First-principles data

| compound | symmetry | system | functional | remark | result |
|---|---|---|---|---|---|
| Al2AsSb | Cm | Cm order with 50% unlike pairs | MACE-MPA-0 (machine-learned potential) | - | V/N 26.4 Å3/atom |
| rhombohedral TiSiC<sub>2</sub> | R3m | +2% uniaxial deformation along [0001], cell otherwise fixed | LDA | - | calculated smallest valence-to-conduction band gap at the same k-point 1.263 eV |
| trigonal ordered Ga<sub>0.5</sub>Al<sub>0.5</sub>N | P3m1 | - | LDA | - | Voigt–Reuss–Hill shear modulus 118.2 GPa; E<sub>Hill</sub> 296.8 GPa; elastic modulus C<sub>11</sub> 375.6 GPa; elastic modulus C<sub>12</sub> 134.0 GPa; elastic modulus C<sub>13</sub> 98.84 GPa |
| tetragonal GeSi<sub>2</sub> | I-4m2 | -1% [001] uniaxial strain | Tersoff (force field) | without LO-TO splitting | top zone-centre optical mode 517 cm^-1 |
| SnPtS<sub>2</sub>Se<sub>2</sub> | - | 2D slab, uniaxial strain ε<sub>yy</sub> = +0.5%, y in-plane and ⊥ shortest lattice vector | LDA | doubtful | ionization energy 5.63 eV |
| hexagonal Mg<sub>2</sub>In<sub>2</sub>O<sub>5</sub> | P6<sub>3</sub>/mmc | (11-20) biaxial strain, ε = +2% | PBE0@PBE | - | calculated band gap 3.53 eV |
| Cu7Al | R-3m | -2.4% biaxial strain in the (11-20) plane | EAM (force field) | - | V/N 11.9 Å3/atom |
| tetragonal Ag<sub>2</sub>InN<sub>2</sub>I | I-4m2 | - | SevenNet-0 (machine-learned potential) | - | V/N 18.2 Å3/atom |